crystal & symmetry & system & functional & remark & result \\
\hline
reaction SiH2I2* → SiHI2* + H* on Si-terminated CoSi2(111) precovered with 2.7 Me-amd per nm² & - & 1.49 nm² cell, Me-amd: N,N'-dimethylacetamidinate & harmonic transition-state theory on optB88-vdW//rev-vdW-DF2 & the same calculation in rev-vdW-DF2 missed its lab check on clean surfaces' barriers; the layer has a lower arrangement that the search missed; the barrier may be too low, as DFT didn't follow the whole path & log10 k_f(200 °C) in s⁻¹ 7.7; log10 k_f(300 °C) in s⁻¹ 8.5; log10 k_f(400 °C) in s⁻¹ 9.1; log10 of the probability of reaction per impinging gas molecule at 300 °C, provided the layer does not block it -0.6 \\
layered hexagonal (held flat) ZnS with Cd on 4.17% of the cation sites & - & stress-free, one quasi-random Zn46Cd2S48 cell & HSE06 on r2SCAN+rVV10 geometries & not checked against measurements & total energy relative to the wurtzite structure 329.6 meV per formula unit \\
wurtzite AlN & P63mc & Mg on Al's site next to Zn on Al's site, charge 0, spin 1, about Cs symmetry, nucleus: Al with 4 N at 1.88 to 1.89 Å, 1.88 Å from the atom with the most spin, mean of 2 alike & HSE06 hybrid DFT & the isotropic part lacks core polarization & ²⁷Al isotropic hyperfine coupling constant -12.6 MHz; b(²⁷Al) = (A_∥ − A_iso)/2 0.53 MHz \\
wurtzite-type AlN with beryllium substituted on 12.5% and titanium on 12.5% of the cation sites & - & fully relaxed, one Al36Be6Ti6N48 SQS, uniform switching through the layered hexagonal (P6_3/mmc) structure & r2SCAN meta-GGA & not checked against measurements & ferroelectric switching barrier 155.9 meV per formula unit; energy difference between the reversed and initial states at fixed dopant positions -1.1 meV per formula unit; spontaneous polarization P_s (half the switched charge along c) 129.9 μC/cm² \\
Al4Sb3As & P-43m, #215 & Sb-site O, ordered phase of the alloy, optimal growth conditions for incorporation, chemical potentials of -5.61 eV (O) and -0.48 eV (Sb) relative to their elemental references & r2SCAN+rVV10 with HSE06 band edges & not checked against measurements & formation energy (charge +1, Fermi level at VBM) 2.73 eV; formation energy (charge 0, Fermi level at VBM) 3.46 eV; formation energy (charge -1, Fermi level at VBM) 3.98 eV; defect formation energy with E_F halfway between the VBM and CBM 3.26 eV \\
gas-phase protolysis WH2Cp2 + HN(CH3)2 → WH(N(CH3)2)Cp2 + H2 & - & - & ωB97M-V//ωB97X-D3(BJ) & - & Eckart transmission coefficient for the highest-energy transition state at 100 °C 1.3; Eckart transmission coefficient for the highest-energy transition state at 200 °C 1.2; Eckart transmission coefficient for the highest-energy transition state at 300 °C 1.1; Eckart transmission coefficient for the highest-energy transition state at 400 °C 1.1 \\
Cl2 adsorbed on bare rutile SnO2(110) & - & coverage 0.78 per nm², intact & r2SCAN+rVV10 & at best metastable, as a reacted form is lower in r2SCAN+rVV10 & surface deformation energy 0.22 eV; E_def(adsorbate) 0.07 eV; interaction energy of the strained adsorbate and surface in the distortion/interaction analysis -1.16 eV; nonlocal dispersion contribution to the adsorption energy -0.26 eV; adsorption ΔZPE 0.03 eV; highest normal-mode wavenumber of the adsorbate in the harmonic approximation 415 cm-1 \\
In-Ga-O in the amorphous phase (In:Ga at. ratio 1:2) & - & Ga atom (bonded to 5 O; 2.70 Å from the defect) at interstitial H (charge +1; as a hydroxyl; nearest metals Ga at 2.2 Å, Ga at 2.4 Å, Ga at 2.7 Å, Ga at 2.7 Å and Ga at 2.8 Å) & r2SCAN meta-GGA & such values missed their lab check; a learned potential made the glass; includes a lasting rearrangement of the glass & ⁷¹Ga quadrupolar coupling constant C_Q 28.7 MHz; η_Q 0.84 \\
reaction [Cu(iPr-amd)]2(g) → 2 Cu(s) + 15/2 C(s) + 2 N2(g) + 17/2 CH4(g) & - & iPr-amd: N,N'-diisopropylacetamidinate & optB88-vdW//rev-vdW-DF2 & this method missed its lab check, putting depositions too far uphill & reaction energy (electronic) -4.13 eV; ΔG at 200 °C with each gas at 1 bar -11.24 eV; ΔG at 300 °C with each gas at 1 bar -12.54 eV; ΔG at 400 °C with each gas at 1 bar -13.82 eV \\
hydrogen-covered germanium (001) 2×1 surface & - & reaction Si2H6(g) + H* → Si2H5* + H2(g) (exchange with a surface group; the molecule's Si atom gives one of its own H atoms to the leaving group, and takes the surface's) at a surface Ge atom, A = 2.56 nm² per surface cell & RPBE//r2SCAN+rVV10 & not checked against measurements & adsorption energy of the reactant before it reacts (negative values mean binding) 0.36 eV; reaction energy with both reactants and products at infinite separation 0.02 eV; energy of reaction from isolated reactants to adsorbed products, before any product desorbs 0.09 eV; product desorption energy -0.07 eV \\
iridium monosilicide (IrSi) & Pnma, #62 & Os diffusion by exchange with a vacancy, replacing iridium, paired with an iridium vacancy, b the shortest and c the longest axis & optB86b-vdW on r2SCAN geometries & the same calculation in r2SCAN missed its lab check; an upper bound & E_a for diffusion at constant c_v 2.75 eV \\
HI* dissociation step to H* + I* on NiSi(111), Ni/Si termination, 6.0 I per nm² precoverage & - & in-plane cell area 1.16 nm² & harmonic transition-state theory on r2SCAN+rVV10//rev-vdW-DF2 & the same calculation in rev-vdW-DF2 missed its lab check on clean surfaces' barriers; an adsorbed state may be short-lived & log10 k_f(200 °C) in s⁻¹ 5.0; log10 k_f(300 °C) in s⁻¹ 6.3; log10 k_f(400 °C) in s⁻¹ 7.2 \\
Mn substituting for Mo at the (114)[1-10] symmetric tilt grain boundary in C11b MoSi2 & - & substituting for Mo 0.5 Å from the boundary plane, one solute atom per 0.81 nm² & r2SCAN meta-GGA & not checked against measurements & solute segregation energy, referenced to a substitutional site in bulk MoSi2 (negative values favour segregation) -0.39 eV \\
zirconium oxide (ZrO2) & P2_1/c, #14 & baddeleyite form, lattice parameters a < b < c, monoclinic angle β = 99°, under (110)[00-1] shear stress only & RPBE & - & true stress in shear at 8.8% strain 2.67 GPa; true stress in shear at 10.5% strain 1.26 GPa \\
the reactant complex of the gas-phase ligand exchange Sc(C2H5)Cl2 + Zn(C2H5)2 → Sc(C2H5)2Cl + Zn(C2H5)Cl & - & singlet & ωB97X-D3(BJ) & - & ΔS(298 K, 1 bar) relative to separated reactants -206.9 J/(mol K); Sc–Zn distance for the extra bond between the two reactants 2.61 Å; Sc-Zn Mayer bond order (extra bond between the reactants) 0.16; Sc–C distance for the extra bond between the two reactants 2.62 Å; Sc-C Mayer bond order (extra bond between the reactants) 0.19; Sc–H distance for the extra bond between the two reactants 2.25 Å \\
Ta4N3 & I4/mmm, #139 & Ta-site Cr, B1-derived structure with ordered vacancies, energetically preferred inequivalent site & optB86b-vdW on r2SCAN geometries & not checked against measurements & Cr impurity formation energy, referenced to bulk Cr and bulk Ta 1.26 eV \\